Calculated properties

1. scandium bismuth aluminum oxide (ScBi2AlO6) (R3, No. 146), tin on the bismuth site (SnBi) (site 1 of 2), substitution level 1/6: DFT (PBEsol) (remark: doubtful) calculated widest gap near the Fermi level 1.246 eV
2. rubidium calcium tin chloride (Rb2CaSnCl6) (R3, No. 146), thallium on the rubidium site (TlRb) (site 1 of 2), substitution level 1/6: DFT (PBEsol) calculated widest gap near the Fermi level 3.377 eV, calculated gap between filled and empty levels 3.377 eV
3. In7Te10 (R32): PBE+D3 calculated widest gap near the Fermi level 0.876 eV, calculated gap between filled and empty levels 0.876 eV
4. zinc tin oxide (Zn2Sn3O8) (P6_3mc, No. 186): MS2 calculated widest gap near the Fermi level 1.647 eV, calculated gap between filled and empty levels 1.647 eV